Q: What does r²SCAN give for crystalline TaC on amorphous ZrO2 with 4.5 O/nm² between them (remark: a learned potential made the glass)?
A: The work function Φ of the detached electrode is 6.870 eV.

Q: What does a dielectric-dependent hybrid + spin-orbit coupling give for β-AlGaO3/β-Al1.5In0.25Ga0.25O3 on β-Ga2O3(010)?
A: The electron barrier from β-AlGaO3 into β-Al1.5In0.25Ga0.25O3 is -0.137 eV, the calculated band gap Eg of β-AlGaO3 is 6.116 eV and the calculated band gap Eg of β-Al1.5In0.25Ga0.25O3 is 6.176 eV.

Q: What does r²SCAN with hybrid band edges give for a-Lu0.9Al0.1O1.5 in contact with ML MoS2 (remark: a learned potential made the glass; this method failed its lab check)?
A: The conduction-band offset ΔEc (Lu0.9Al0.1O1.5 minus MoS2) is 3.189 eV and the valence-band offset ΔEv (barrier for holes from MoS2 into Lu0.9Al0.1O1.5) is 0.446 eV.

Task: estimate the r²SCAN result for a film of largely disordered Be3Pb on a-Al2O3, with 7 interfacial O atoms per nm² (remark: a learned potential made the glass; this method failed its lab check).
Answer: effective work function (EWF) 3.908 eV